Task: estimate the r²SCAN + spin-orbit coupling result for holes in Sr₃ZnSb₂O₉ in P3̄m1, #164.
Answer: Seebeck coefficient at 300 K (doping 1e+18 per cm³) 751 μV/K, Seebeck coefficient at 300 K (doping 1e+19 per cm³) 553 μV/K, Seebeck coefficient at 300 K (doping 1e+20 per cm³) 356 μV/K and Seebeck coefficient at 300 K (doping 1e+21 per cm³) 170 μV/K